Calculated properties

| formula | symmetry | system | theory | remark | result | expt. |
|---|---|---|---|---|---|---|
| Al₂CO | P-4m2 | (001) in-plane biaxial strain of +3% | hybrid DFT (HSE06) | - | calculated smallest direct gap 2.711 eV | - |
| Al₄PAsSb₂ | Cm | - | DFT (r2SCAN) | - | hole mass (harmonic mean over directions) 0.238 m_e; highest zone-centre vibration of the computed cell 410.8 cm⁻¹ | - |
| GaAlAsSb | R3m | - | TASK | - | calculated smallest direct gap 0.444 eV | - |
| CaLa2Se3 | P-3m1 | - | DFT (PBEsol) | - | phonon-limited resistivity at 300 K 32.6 μΩ cm | - |
| Al₃P₂As | P-4m2 | P = 2 GPa | DFT (r2SCAN) | - | lowest optical phonon at the zone centre (negative if imaginary) 81.79 cm⁻¹; mean lattice thermal conductivity at 300 K 50.17 W/(m K); lattice thermal conductivity across the c axis at 300 K 59.31 W/(m K); lattice thermal conductivity along the c axis at 300 K 31.90 W/(m K); mean lattice thermal conductivity at 300 K with a single isotope of each element 50.17 W/(m K) | - |
| Cd₃ZnHgSe₃Te₂ | Cm | - | DFT-LDA | - | calculated band gap 0.00 eV | - |
| CaPdAuGa | R3m | - | hybrid DFT (HSE06) | doubtful: it includes the strain energy of another functional's geometry | energy of formation -0.70 eV/atom | - |
| LaFe2Ge2 | I4/mmm | - | DFT (r2SCAN) | - | lattice constant a 4.122 Å; lattice constant c 10.11 Å; density 7.657 g/cm³; mean distance to the nearest neighbour 2.510 Å | a = 4.11, c = 10.581 Å (CeAl2Ga2 type) |
| half-Heusler ScPdSb | F-43m | (001) in-plane biaxial strain of +1.5% | HSE12 | - | calculated smallest direct gap 1.472 eV | - |
| Ru₃Si | Fm-3m | - | hybrid DFT (HSE06) | - | lowest optical phonon at the zone centre (negative if imaginary) 208.0 cm⁻¹ | - |
| HfNbMo2N4 | P3m1 | - | DFT (r2SCAN) | doubtful | phonon-limited resistivity at 300 K 104.5 μΩ cm | - |
| ReCrB₂ | Amm2 | - | PET-OMat-S (machine-learned potential) | - | lowest optical phonon at the zone centre (negative if imaginary) 201.7 cm⁻¹ | - |